First-principles data

| formula | symmetry | expt. | theory | remark | formation energy [eV per atom] |
|---|---|---|---|---|---|
| cubic Ba3MgO4 | #221 | - | r2SCAN+D4 | - | -2.50 |
| LiNbO3-type TiFeO3 | - | TiFeO3 (ilmenite, R-3): formation enthalpy -1231.3 kJ/mol (298 K) | r2SCAN meta-GGA | - | -2.53 |
| tetragonal LaAu2Zn2 | #139 | - | vdW-DF-cx | - | -0.50 |
| orthorhombic Hf3WO8 | #71 | - | r2SCAN+D3(BJ)-ATM | - | -3.21 |
| tetragonal BaCuSn3 | #107 | - | TM | - | -0.50 |
| tetragonal Bi2Se2Te | #139 | Bi2Se2Te (R-3m): formation enthalpy -128 kJ/mol | SevenNet-0 (machine-learned potential) | doubtful: it relaxed to a cell whose proportions differ from the given one's by over 8% | -0.13 |
| V2Ru | P-3m1 | - | r2SCAN+rVV10 | - | -0.37 |
| Ca2N2H | C2/c | - | BEEF-vdW | - | -0.60 |